DFT results

r²SCAN gives NbZrTi2N4 in Pmm2 (with the lattice vectors of HfZrTi2N4) an average nearest-neighbour interatomic distance of 2.179 angstrom and a mean distance between the niobium site and the 6 closest atoms of 2.216 angstrom.

r²SCAN gives bismuth sulphide (Bi2S3) in P21/m (with the lattice vectors of Bi2Se3) an average nearest-neighbour interatomic distance of 2.699 angstrom and a mean first-shell distance at the S site of 2.903 angstrom.

r²SCAN gives LaPdZnSi2 in I-4m2 (with the lattice vectors of LaPdZnGe2) an average nearest-neighbour interatomic distance of 2.670 angstrom and a mean distance between the silicon site and the 5 closest atoms of 2.545 angstrom.

r²SCAN gives BaAuZn2 in R3m (with the lattice vectors of BaCuZn2) an average nearest-neighbour interatomic distance of 2.748 angstrom and a mean distance between the gold site and the 6 closest atoms of 2.637 angstrom.

r²SCAN predicts that MgHg2Zn5Se8 in P3m1 (with the lattice vectors of MgHg2Zn5S8) has an average nearest-neighbour interatomic distance of 2.371 angstrom and a mean distance between the selenium site and the 4 closest atoms of 2.411 angstrom.

r²SCAN predicts that Li2PbGeS3Se in Cm (+2% (010) biaxial strain, out-of-plane dimension fixed) has an average nearest-neighbour interatomic distance of 2.382 angstrom, a shortest Li nearest-neighbour distance of 2.452 angstrom and a maximum distance from Li to its first-shell neighbors of 2.610 angstrom.

HSE06 gives rock-salt YN in Fm-3m (+3% uniaxial strain along [001], other dimensions held) an average nearest-neighbour interatomic distance of 2.441 angstrom, a shortest N nearest-neighbour distance of 2.441 angstrom and a maximum distance from N to its first-shell neighbors of 2.514 angstrom.

r²SCAN gives HfOsP in P-62m (on the lattice of TiOsP) an average nearest-neighbour interatomic distance of 2.458 angstrom and a mean distance between the hafnium site and the 15 closest atoms of 2.891 angstrom.

r²SCAN predicts that Zn4SnSe5 in I4/mmm (with the lattice vectors of Cd4SnSe5) has an average nearest-neighbour interatomic distance of 2.644 angstrom and a mean distance between the zinc site and the 6 closest atoms of 2.854 angstrom.

HSE06 predicts that CoPtF6 in R-3 (+1.6% (10-10) biaxial strain, out-of-plane dimension fixed) has an average nearest-neighbour interatomic distance of 1.949 angstrom, a shortest Co nearest-neighbour distance of 2.036 angstrom and a maximum distance from Co to its first-shell neighbors of 2.053 angstrom.

r²SCAN predicts that W3SiGe5 in C2 (+1.8% [001]/[010] shear strain) has an average nearest-neighbour interatomic distance of 2.611 angstrom, a shortest Ge nearest-neighbour distance of 2.600 angstrom and a maximum distance from Ge to its first-shell neighbors of 2.794 angstrom.

r2SCAN+D3(BJ) predicts that TaPt2S3Se3 in P3m1 ([1-100] axis strained by -2.4%, remaining dimensions unchanged) has an average nearest-neighbour interatomic distance of 2.445 angstrom, a shortest Pt nearest-neighbour distance of 2.381 angstrom and a maximum distance from Pt to its first-shell neighbors of 2.470 angstrom.